First-principles data

When an O atom (bonded to 2 In and 2 Zn at 2.05 to 2.16 Å) in amorphous InGaZnO4 cooled from the melt at 270 K/ps (pristine, quenched model 4) is calculated with r2SCAN with semicore states (remark: such values missed their lab check; a learned potential made the glass), the ¹⁷O quadrupolar coupling constant C_Q is 3.30 MHz.
We ran r2SCAN+rVV10 on the reaction Hf-O-H* + SiH(NMe2)3 → Hf-O-SiH(NMe2)2* + HNMe2 (next cycle's ligand exchange; following O-H* + HfCl4 → O-HfCl3* + HCl and then O-HfCl3* + H2O → O-HfCl2(OH)* + HCl and then O-HfCl2(OH)* + H2O → O-HfCl(OH)2* + HCl and then O-HfCl(OH)2* + H2O → O-Hf(OH)3* + HCl; the grafted Hf is bonded to one O and one OH of the surface) on OH-terminated α-cristobalite SiO2(101), 4.9 single SiOH/nm² (1.63 nm² simulation cell) and found that its Si-O bond length of the newly formed bond in the product is 1.62 angstrom and its H-O bond length of the newly formed bond in the product is 0.98 angstrom.